formula  symmetry  system  method  computed band-gap energy [eV]
NbMoWAl  P4/mmm  SL with (m, n) = (2, 2)  HSE06 hybrid DFT  0.0